Calculations on Na2Ti2As2O in No. 139 with rev-vdW-DF2 yield a lattice constant a of 4.046 Å and a lattice constant c of 15.230 Å. As measured, it has a = 4.081, c = 15.331 Å (anti-K2NiF4 type, 310 K, powder neutron diffraction).